| Formula | Space group | Theory | Result |
|---|---|---|---|
| HfZr$_3$BN$_3$ | No. 221 | r2SCAN | single-crystal elastic constant C11 489 GPa; single-crystal elastic constant C12 114 GPa; single-crystal elastic constant C44 148 GPa |
| Nb-V-Fe compound NbVFe$_4$ | No. 216 | r2SCAN | single-crystal elastic constant C11 198 GPa; single-crystal elastic constant C12 113 GPa; single-crystal elastic constant C44 128 GPa |
| cobalt nickel phosphide CoNiP$_2$ | No. 26 | r2SCAN | single-crystal elastic constant C11 262 GPa; single-crystal elastic constant C12 90.5 GPa; single-crystal elastic constant C13 137 GPa; single-crystal elastic constant C22 243 GPa; single-crystal elastic constant C23 137 GPa; single-crystal elastic constant C33 314 GPa |
| zinc titanium nitride (ZnTiN$_2$) | No. 122 | r2SCAN | single-crystal elastic constant C11 223 GPa; single-crystal elastic constant C12 139 GPa; single-crystal elastic constant C13 148 GPa; single-crystal elastic constant C33 234 GPa; single-crystal elastic constant C44 87.6 GPa; single-crystal elastic constant C66 79.5 GPa |
| Ga$_2$Te$_2$S | No. 9 | r2SCAN+rVV10 | single-crystal elastic constant C11 50.9 GPa; single-crystal elastic constant C12 20.5 GPa; single-crystal elastic constant C13 7.4 GPa; single-crystal elastic constant C22 67.4 GPa; single-crystal elastic constant C23 12.7 GPa; single-crystal elastic constant C33 77.7 GPa |
| C$_7$H$_{20}$ClO$_2$PSi$_2$ | No. 2 | r2SCAN+rVV10 | single-crystal elastic constant C44 3.3 GPa; single-crystal elastic constant C55 3.8 GPa; single-crystal elastic constant C66 3.9 GPa; single-crystal elastic constant C14 -0.7 GPa; single-crystal elastic constant C15 0.6 GPa; single-crystal elastic constant C16 0.7 GPa |
| zirconium selenide Zr$_2$Se$_3$ | No. 12 | r2SCAN | single-crystal elastic constant C44 47.3 GPa; single-crystal elastic constant C55 53.0 GPa; single-crystal elastic constant C66 45.4 GPa; single-crystal elastic constant C15 -22.3 GPa; single-crystal elastic constant C25 19.8 GPa; single-crystal elastic constant C35 -4.9 GPa |
| V4InC3 | P63/mmc | r2SCAN | single-crystal elastic constant C11 459 GPa; single-crystal elastic constant C12 117 GPa; single-crystal elastic constant C13 112 GPa; single-crystal elastic constant C33 387 GPa; single-crystal elastic constant C44 148 GPa |
| Pd-Cu-Al compound Pd$_4$Cu$_5$Al | No. 2 | r2SCAN | single-crystal elastic constant C24 -8.1 GPa; single-crystal elastic constant C25 8.7 GPa; single-crystal elastic constant C26 13.9 GPa; single-crystal elastic constant C34 -13.3 GPa; single-crystal elastic constant C35 -23.7 GPa; single-crystal elastic constant C36 3.6 GPa |
| K$_2$NaCo(CN)$_6$ | No. 14 | r2SCAN | single-crystal elastic constant C11 28.4 GPa; single-crystal elastic constant C12 19.6 GPa; single-crystal elastic constant C13 11.3 GPa; single-crystal elastic constant C22 39.0 GPa; single-crystal elastic constant C23 12.7 GPa; single-crystal elastic constant C33 34.7 GPa |
| CuGeAsS | R3m | r2SCAN | single-crystal elastic constant C11 136 GPa; single-crystal elastic constant C12 52.5 GPa; single-crystal elastic constant C13 36.9 GPa; single-crystal elastic constant C33 162 GPa; single-crystal elastic constant C44 34.0 GPa; single-crystal elastic constant C14 -10.5 GPa |
| Sc-Zr compound Sc$_5$Zr | No. 38 | r2SCAN | single-crystal elastic constant C44 35.8 GPa; single-crystal elastic constant C55 33.8 GPa; single-crystal elastic constant C66 34.2 GPa |
| calcium copper zinc silicide CaCu$_2$ZnSi | No. 44 | r2SCAN | single-crystal elastic constant C44 35.9 GPa; single-crystal elastic constant C55 30.2 GPa; single-crystal elastic constant C66 22.0 GPa |
| Ti2Nb6Mo | P-1 | r2SCAN | single-crystal elastic constant C45 -4.0 GPa; single-crystal elastic constant C46 -11.7 GPa; single-crystal elastic constant C56 -3.2 GPa |
| MnAlSi | I4mm | r2SCAN | single-crystal elastic constant C11 343 GPa; single-crystal elastic constant C12 110 GPa; single-crystal elastic constant C13 120 GPa; single-crystal elastic constant C33 310 GPa; single-crystal elastic constant C44 209 GPa; single-crystal elastic constant C66 171 GPa |
| Sc2AuZn3 | Pmm2 | r2SCAN | single-crystal elastic constant C44 63.6 GPa; single-crystal elastic constant C55 40.7 GPa; single-crystal elastic constant C66 43.9 GPa |